{"formula": "rutile TiO₂", "sg": "P4₂/mnm", "case": "Al–vacancy defect pair (Al_Ti–V_O), charge 0, spin 1/2, about C1 symmetry, nucleus: Ti with 6 O at 1.91 to 2.01 Å, 3.54 Å from the atom with the most spin", "xc": "DD-PBE0 on HSE06 geometries", "remark": "not checked against measurements", "⁴⁷Ti quadrupolar coupling constant [MHz]": 14.8}